Calculated properties

Within PW6B95-D3(BJ)//ωB97X-D3(BJ), the reactant complex of the gas-phase oxidative addition Rh(EtCp) + HBr → RhH(EtCp)Br (total spin 1) (remark: not checked against measurements) is found to have a relative enthalpy ΔH at 298 K (isolated reactants taken as zero) of -57.7 kJ mol⁻¹.

Within ωB97M-V/SMD//B3LYP-D4, the second transition state in the aqueous cleavage of the Si-O bond of Si(CF3)(OH)2-OSiH3 (a cluster model of a low-k film or a silane's monolayer) by HF (3 further explicit waters, etchant at 1 mol/L, associative path; at this point: H transfer) is found to have a Si-O Wiberg bond order (bond to the leaving group) of 0.42, an IAO atomic charge at the Si centre of 1.79 e and a leaving-oxygen IAO charge of -0.90 e.

The band of the rock of CH2 bonded to C and Zn (one mode per cell) at the reacting site after the step ZnEt2 → ZnEt* + Et* on bare Mo(110) (1.1 nm² cell) was studied in rev-vdW-DF2 (remark: not checked against measurements; the product may have lower forms), where its IR band intensity per simulation cell (electric field along the surface normal) equals 1.0 km/mol.

H⁺ release in aqueous medium ([Fe(C4H4O6)(H2O)3] + H2O ⇄ [Fe(C4H4O6)(OH)(H2O)3]⁻ + H⁺) (ligand, in any protonation state: L-tartrate) was studied in PBE0-D3(BJ)/SMD//B3LYP-D4 with no outer waters and a literature proton hydration energy (remark: the same calculation in ωB97M-V/SMD missed its lab check; the method's mean absolute error on like measurements is 4.1 log units), where its dissociation constant (pKa, 25 °C) equals 12.4.

interstitial H near the interface of nitrided SiO2 on Si0.75Ge0.25(110) strained to Si (5.1 Å from interface 2 in a-SiO2, bonded to 1 O for q = +1 and to 1 Si for q = -1) was studied in HISS (remark: one site in one model; its depth differs with its charge; the same calculation in HSE06 missed its lab check), where its ε(+1/-1) − E_VBM, Si0.75Ge0.25 equals 0.72 eV.

The band of the antisymmetric Hf-O stretch of O bonded to two Hf (one mode per cell) at the reacting site after the step O-H* + Hf(OMe)4 → O-Hf(OMe)3* + MeOH on HfO2(-111) (monoclinic, hydroxylated, terminal OH 2.3/nm², bridging OH 2.3/nm²) (1.3 nm² surface cell) was studied in rev-vdW-DF2 (remark: the product may have lower forms), where its average interatomic distance in the bonds that stretch equals 1.938 Å.

Within DD-r²SCAN + one-dimensional multiphonon theory with HSE06 coupling, C on N's site next to interstitial H in beta-Si3N4 (space group P63/m) (on the N site with 3 Si neighbours at a mean 1.74 Å, net spin 1 μB at charge -1 and 0 μB at charge -2, in a metastable form at charge -2) (remark: one charge is never the lowest (negative U); the pair isn't bound at some charges; such values missed their lab check badly, and real capture can be far faster) is found to have an electron trapping cross-section at 300 K, direct multiphonon mechanism, trap charge -1 before capture of 2.9e-19 cm².

Within optB88-vdW//rev-vdW-DF2, cyclo[CH2CH2CH2CH2CHCH] adsorbed on Si/Ti-terminated Ti5Si3(0001) (remark: the same calculation in rev-vdW-DF2 missed its lab check on binding energies; the program warned about an electronic state) is found to have a harmonic ΔG_ads at 200 °C, 10 Pa of -0.42 eV, a harmonic ΔG_ads at 300 °C, 10 Pa of -0.13 eV and a harmonic ΔG_ads at 400 °C, 10 Pa of 0.15 eV.

Within rev-vdW-DF2, the band of the Mo-O stretch of O bonded to Mo (the lower in wavenumber of 2 such; one mode per cell) at the reacting site after the step S-H* + MoO2Cl2 → S-MoO2Cl* + HCl on Ge(100)-(2×1) surface made up of H–Ge–Ge–SH dimers with all SH groups on one side of the row (1.3 nm² surface cell) (remark: the product may have lower forms) is found to have a harmonic frequency of 892 cm^-1.

Within DFT-r2SCAN, a Zn atom (bonded to 4 O; 3.89 Å from the defect) at an O vacancy holding one H (charge -1; as H on metal; the missing O was bonded to 2 Ga and 1 Zn; nearest metals Ga at 1.2 Å, Ga at 1.8 Å, Zn at 2.1 Å, Ga at 3.4 Å and Ga at 3.7 Å) in non-crystalline Ga-Zn oxide of metal composition Ga:Zn = 1:1 (remark: such values missed their lab check; a learned potential made the glass; metals trap two of the electrons) is found to have a ⁶⁷Zn quadrupole coupling C_Q (eQV_zz/h) of 25.5 MHz and an electric field gradient asymmetry parameter of 0.59.

Within DFT-r2SCAN, mode I cleavage on (111) in BAs (space group No. 216) (fracture surfaces ending in B and As layers respectively, originally 2.07 Å apart) (remark: may depend on the slab's thickness) is found to have a maximum local magnetic moment at large rigid separation of 0.33 Bohr magnetons.

Within r²SCAN on r²SCAN+rVV10 geometries, Nb-substituted 2H-MoS2 (P63/mmc, 3.12% of Mo replaced, N_Nb = 5.8×10²⁰ cm⁻³) (layered bulk, neutral dopants in a periodic supercell, undoped r2SCAN+rVV10 lattice parameters, without SOC) (remark: not checked against measurements) is found to have a conduction valley energy at K relative to the CB edge, undoped host of 0.064 eV and a variation with doping of E_c,K − E_CBM of 0.007 eV.

Mn_In in bixbyite In2O3 (space group No. 206) (In sublattice position coordinated by 6 O atoms, mean separation 2.19 Å, total spin magnetization 3 μB (charge state +1), 4 μB (charge state 0), metastable state of the +1 defect) was studied in DFT-r2SCAN (remark: such values missed their lab check), where its E_rel (q = +1, from the q = 0 geometry) equals 1.10 eV, its Huang–Rhys factor in charge state +1, starting from the geometry of charge state 0 equals 24, its accepting-mode phonon energy ħΩ for charge state +1, along the +1/0 configuration coordinate equals 42 meV and its accepting-mode phonon energy ħΩ for charge state 0, along the +1/0 configuration coordinate equals 36 meV.

Within RPBE ΔSCF on r²SCAN+rVV10 geometries, an N atom (in C8H24N4Ta; bonded to 2 C and Ta; one of 2 alike) of the adsorbed product of the step Ta(NMe2)5 → Ta(NMe2)4* + NMe2* on bare Ir(111) (coverage 0.98 per nm²) (remark: its lab check passed, but had no case like this; the product may have lower forms; a charge-transfer final state, so the main line may lie higher) is found to have a BE(N 1s) relative to the Fermi edge with single-line experimental calibration of 397.93 eV.

Within r²SCAN+rVV10//rev-vdW-DF2, cyclo[CCHCHCHCH] adsorbed on Al-terminated γ-TiAl(110) precovered with 15.3 Al per nm² (supercell area of 1.37 nm²) (remark: the same calculation in rev-vdW-DF2 missed its lab check on clean surfaces; the slab's lower magnetic state isn't used) is found to have an E_f (vs. CH4(g), H2(g)) of 5.94 eV and an adsorption energy difference from the bare surface (positive if weaker) of -0.70 eV.

Within r²SCAN + transition-state theory with r²SCAN vibrations, WSi2 (space group No. 139) (Si excess of 0.2 at.%) (remark: this method missed its lab check on diffusion in compounds; a lower path may exist; may not be converged with the cell's size) is found to have an Arrhenius activation energy of the basal-plane mass-transport diffusion coefficient of complete formula units (not a tracer coefficient) at 300 °C of 5.45 eV, a log10 of the mass-transport (not tracer) diffusion coefficient of whole formula units in cm²/s at 100 °C in the basal plane of -76.5, a log10 of the mass-transport (not tracer) diffusion coefficient of whole formula units in cm²/s at 300 °C in the basal plane of -50.8, a log10 of the mass-transport (not tracer) diffusion coefficient of whole formula units in cm²/s at 400 °C in the basal plane of -43.7, a D_0 for net transport of whole formula units (not tracer), ⟂ c of 0.001 cm²/s and an activation volume of the effective mass-transport diffusion coefficient of complete formula units, non-tracer, ⊥ c of -0.24 atomic volumes.

the reactant complex of the gas-phase protolysis In(CH3)3 + PH3 → In(CH3)2(PH2) + CH4 (singlet) was studied in PBE0-D3(BJ)//ωB97X-D3(BJ) (remark: not checked against measurements), where its relative enthalpy ΔH at 298 K (isolated reactants taken as zero) equals -31.1 kJ mol⁻¹.

Within PBE0-D3(BJ)/SMD//B3LYP-D4 with 12 explicit outer waters, [Hf(OH)2(H2O)6]²⁺ + C2H6O2 ⇌ [Hf(C2H5O2)(OH)(H2O)6]²⁺ + H2O in water (ligand, in any protonation state: ethylene glycol) (remark: not checked against measurements, and ωB97M-V/SMD's mean absolute error on binding constants is 2.5 log units) is found to have a log10 equilibrium constant (25 °C) of 1.0.

Re_Ir substitutional defect in amorphous Ir45Ta55 (mean of the per-site values) was studied in RPBE on r²SCAN geometries (remark: not checked against measurements; a learned potential made the glass; only 2 sites gave a value), where its site-substitution energy against elemental bulk Re and Ir equals 0.94 eV.

A Hf atom (bonded to 1 H at 1.96 Å and 6 O at 1.97 to 2.80 Å; bonded to the added H; 1.3 Å into the orthorhombic Hf0.5Zr0.5O2 from the interface) at an O vacancy with added 2 H (charge 0; 0.3 Å into the amorphous SiO2 from the interface) in a stack of amorphous SiO2 with an orthorhombic Hf0.5Zr0.5O2(100) overlayer was studied in r²SCAN ΔSCF on HSE06 geometries (remark: atoms' shifts narrowly missed their lab check; one small model of the interface; the alloy is an ordered stand-in; atoms move off their sites; the frozen core made Hf's shifts 21% too large in test molecules), where its Hf 4f core-level binding-energy shift relative to the mean line inside the defect-free orthorhombic Hf0.5Zr0.5O2 equals -0.29 eV.

the aqueous [Ti(HPO4)2(OH)2(H2O)]²⁻ ion (distorted octahedral, singlet, ligand bound by 3 phosphoryl O, protonated at phosphoryl O ×2; ligand, in any protonation state: phosphate) was studied in ωB97M-V/SMD//B3LYP-D4 with no outer waters, where its HOMO eigenvalue equals -9.959 eV, its energy of the lowest unoccupied molecular orbital (which may be diffuse) equals 0.607 eV, its continuum solvation energy equals -792.1 kJ mol⁻¹ and its dipole moment μ about the centre of mass equals 9.70 D.

diffusion of lead in bulk rhodium was studied in DFT-PBEsol (remark: the same calculation in r2SCAN missed its lab check), where its energy difference between substitutional Pb and the most stable state of Pb there equals 0.00 eV and its substitutional lead–rhodium vacancy pair energy relative to the most stable lead state there equals 1.50 eV.

a single Pd adatom at an A step (with a square microfacet) of Os(0001) was studied in RPBE (remark: the same calculation in r2SCAN+rVV10 missed its lab check on metal adatoms), where its energy change on adsorbing a free atom at the step's foot (negative if bound) equals -4.127 eV.

An O atom (neighbours Ga at 1.86 Å (which has 3 O), Ga at 1.87 Å (4 O), Ga at 2.33 Å (5 O); 3.0 Å from the defect) at an O vacancy with one H 3.7 Å away (charge 0; as H on metal; the missing O was bonded to 3 Ga; the metals nearest to the vacant site are Ga at 1.7 Å, In at 2.2 Å, In at 2.3 Å, In at 3.0 Å and Ga at 3.4 Å) in non-crystalline In-Ga oxide of metal composition In:Ga = 1:2 was studied in LAK on r²SCAN geometries (remark: a learned potential made the glass; this form is never the stable one in HSE06), where its local s spin magnetization inside the PAW sphere equals 0.002 electrons and its α minus β p-electron population in the atom's PAW sphere equals 0.038 electrons.

Within binary-encounter-Bethe (BEB) theory on G0W0 levels//ωB97X-D3(BJ), gaseous GaH2(NMe3) (name: dihydrido(trimethylamine)gallium) (remark: not checked against measurements) is found to have an electron-impact total ionization cross section (TICS) at 50 eV of 15.0 Å², an electron-impact total ionization cross section (TICS) at 70 eV of 15.7 Å², an electron-impact total ionization cross section (TICS) at 100 eV of 15.2 Å², an electron-impact total ionization cross section (TICS) at 200 eV of 12.1 Å², an electron-impact total ionization cross section (TICS) at 500 eV of 7.32 Å² and an electron-impact total ionization cross section (TICS) at 1000 eV of 4.54 Å².

an extra Y atom in amorphous SiO2 with one OH group to six Si (charge +3, Fermi level at mid-gap, mean over cells' lowest sites) was studied in DFT-r2SCAN (remark: not checked against measurements; the glass is a bond-switching model), where its dissolution energy relative to bulk Y equals -0.57 eV and its solution energy (atomic Y reference) equals -4.68 eV.

Within ωB97M-V//ωB97X-D3(BJ), gaseous CoCp(vtms) (name: (cyclopentadienyl)(vinyltrimethylsilane)cobalt) is found to have a ground-state spin multiplicity (2S + 1) of 3.

Within RPBE//rev-vdW-DF2, surface decomposition of AlClI3* to AlClI2* + I* on the Al termination of NiAl(100) (remark: an adsorbate has partly split) is found to have an activation energy from the adsorbed reactant of 0.01 eV.

Within r²SCAN+rVV10, the reaction O-H* + Ta(NMe2)5 → O-Ta(NMe2)4* + HNMe2 (first ligand exchange) on hydroxylated β-Ga2O3(010), with 5.8 terminal OH and 5.8 bridging OH per nm² (1.37 nm² cell) is found to have a ZPE contribution to the surface reaction barrier E_a, referenced to the adsorbed reactant of -0.08 eV, a ZPE contribution to the saddle-point energy relative to the separated reactants of -0.08 eV and a change in the pre-reaction adsorption energy on including ZPE of 0.00 eV.

Within DFT-HSE06, Ca_Al–Ge_Al in wurtzite AlN (space group No. 186) (minimum-energy configuration at every charge state) (remark: the pair may not be bound; not checked against measurements) is found to have a (0/-2) charge transition level above the VBM at -1.5% hydrostatic volume change of 5.179 eV, a (0/-2) charge transition level above the VBM at +1.5% hydrostatic volume change of 4.999 eV, a CTL (0/-2) referenced to the valence band edge, -2% in-plane biaxial strain on (001) of 5.306 eV, a CTL (0/-2) referenced to the valence band edge, +2% in-plane biaxial strain on (001) of 4.828 eV, a defect level E(0/-2) − E_v in the most stable orientation, uniaxially stressed along [100] to -1% strain of 5.133 eV and a defect level E(0/-2) − E_v in the most stable orientation, uniaxially stressed along [100] to +1% strain of 5.042 eV.

Within DFT-r2SCAN, an O atom (bonded to 2 In and 1 Zn; 3.98 Å from the defect) at interstitial H (charge +1; as a hydroxyl; nearest metals Zn at 2.4 Å, Ga at 2.5 Å, Zn at 2.5 Å, In at 2.9 Å and In at 3.1 Å) in a-In–Ga–Zn–O with cation ratio In:Ga:Zn = 3:2:1 (remark: such values missed their lab check; a learned potential made the glass) is found to have a NQCC C_Q for ¹⁷O of 4.34 MHz and an electric field gradient asymmetry parameter of 0.32.

Ta_i in zinc-blende GaAs (charge +1, spin 1, about C3v symmetry, nucleus: Ga with 4 As at 2.44 to 2.45 Å, 4.7 Å from the atom with the most spin, mean of 6 alike) was studied in r²SCAN on HSE06 geometries, where its spin density integrated over the atom's Voronoi cell equals 0.008 electrons.